First-principles data

We ran r2SCAN+rVV10 on rescaled r2SCAN geometries on B trapped at a vacancy of Si in WSi2 (I4/mmm) (B next to 5 Si and 5 W, including the vacancy's formation, B taken from α-rhombohedral B, removed Si referred to the pure element) (remark: not checked against measurements; vacancy energies converge slowly with the cell's size in this crystal) and found that its solution energy without ZPE correction is 1.48 eV.